| compound | symmetry | system | functional | remark | isotropic ²⁹Si hyperfine coupling a [MHz] | axial ²⁹Si hyperfine coupling b (A∥ = a + 2b) [MHz] |
|---|---|---|---|---|---|---|
| 4H-silicon carbide | P6_3mc, No. 186 | P_C–Sc_Si pair, 4H polytype, charge +1, spin 1/2, on the quasi-cubic site of C and the quasi-cubic site of Si, about Cs symmetry, nucleus: Si with 4 C at 1.86 to 1.88 Å, 1.86 Å from the atom with the most spin, mean of 2 alike | DD-PBE0 on HSE06 geometries | the isotropic part lacks core polarization | 25.6 | 0.50 |
| diamond cubic silicon | Fd-3m, No. 227 | Zn_Si–Ni_i pair, charge 0, spin 1, about C3v symmetry, nucleus: Si with 4 Si at 2.35 to 2.37 Å, 4.3 Å from the atom with the most spin, mean of 6 alike | HSE | the ground state is unsure; the isotropic part lacks core polarization | -4.79 | -1.14 |